Simulation summary

DFT-HSE06 predicts that Pb4MgIn2O8 (space group No. 2) has a calculated least direct gap of 3.01 eV.
DFT-r2SCAN predicts that Ti3Pd5 (space group P4/mmm) has a volume of 15.3 Å³ per atom.
PBE+D3 predicts that LiTa2Se4 (space group P-3m1) has a volume of 18.9 Å³ per atom.
DFT-r2SCAN predicts that V4Ga3Al9 (space group Pmm2) has a formation energy of -0.30 eV per atom.
r²SCAN+rVV10 gives CsGa2H7 (space group No. 148) a calculated band gap of 4.78 eV.
a symmetry test for piezoelectricity gives SrTiSiO5 (space group C2/c) a size of the longitudinal piezoelectric coefficient d along c of 0.0 pC/N, a largest coupling of a longitudinal thickness vibration of 0.0 %, a largest longitudinal piezoelectric strain coefficient of 0.0 pC/N, a largest longitudinal piezoelectric stress coefficient of 0.00 C/m², a largest transverse coefficient e31,f of a clamped film of 0.00 C/m² and a largest longitudinal piezoelectric voltage coefficient of 0 mV m/N.
DD-r²SCANH with spin-orbit coupling predicts that monoclinic yttrium niobate has an excess of the least direct gap over the band gap by DD-r2SCANH of 0.16 eV.
DFT-r2SCAN predicts that Y5Ir2 (space group No. 15) has a root-mean-square Fermi velocity of 1.88 10⁵ m/s.
DFT-r2SCAN predicts that Cs3AgCl2 (space group No. 123) has a magnetic moment of 0.00 μB per atom.
r²SCAN+rVV10 predicts that GaPSeS3 (space group No. 14) has a calculated band gap of 2.18 eV.
DFT-r2SCAN predicts that Heusler Ru2TaGa has a volume of 14.5 Å³ per atom.
optB86b-vdW predicts that CaHI (space group P4/nmm) has a calculated band gap of 3.13 eV.